DFT results

PET-OMat-S+D3(BJ) (machine-learned potential) run on C3 I3 N3 in R-3c, pressure: 4.5 GPa finished: volume = 17.5 Å3/atom
HSE run on Al3 Ir2 Rh1 Zr3 in P-62m finished: volume = 17.1 Å3/atom
PET-MAD-S 1.6 (machine-learned potential) run on Al1 Ge1 Mg2 Sr1 in I4mm finished: heat of formation = -0.36 eV per atom
GGA-PBEsol run on Cr1 Mo2 N5 W2 in P3m1 finished: density of electronic states g(E) within roughly 0.4 eV on either side of the Fermi level = 0.628 states/eV per atom
HSE run on Fe1 Hf1 Ir2 in P4/mmm (remark: doubtful: the cell isn't fully relaxed) finished: frequency of the lowest Γ-point optical mode (negative values denote imaginary frequencies) = 121.8 1/cm
SevenNet-0 (machine-learned potential) run on ErZrBi in P4/nmm, at 3 GPa finished: volume = 25.5 Å3/atom
r²SCAN+SOC run on Au1 Cu1 Ga2 La1 in I-4m2 finished: heat of formation = -0.61 eV per atom
r²SCAN run on FeZrF6 in P4/mmm, P4/mmm order with 67% unlike pairs (remark: doubtful: the cells may be in different spin or electronic states, so their differences needn't come from the stated change) finished: total energy with respect to the Fm-3m-ordered phase = 10.95 meV/atom
HSE run on Be1 In5 O8 in F-43m (remark: doubtful: it includes the strain energy of another functional's geometry) finished: heat of formation = -1.56 eV per atom
vdW-DF2 run on Cr1 Hf5 N6 in C2/m (remark: not the ground state) finished: theoretical band gap = 0.00 eV
PET-OMat-S (machine-learned potential) run on Ag2 Al1 Pb1 Se4 in I222 (remark: without LO-TO splitting) finished: top zone-centre optical mode = 336 1/cm
GGA-PBEsol run on HfN in P63/mmc, -0.75% uniaxial strain along [0001] (remark: doubtful) finished: average Fermi velocity = 5.090 10⁵ m/s